zinc-blende GaAs [F-43m], As on Ga's site next to Ga on As's site, charge 0, atom: As with 1 Ga at 2.49 Å and 3 As at 2.49 Å, part of the defect
functional: PBEsol ΔSCF on r²SCAN geometries
remark: such values missed their lab check; one k-point can split like atoms by about 0.3 eV
core-level As 3d binding-energy shift (relative to the perfect crystal): 1.21 eV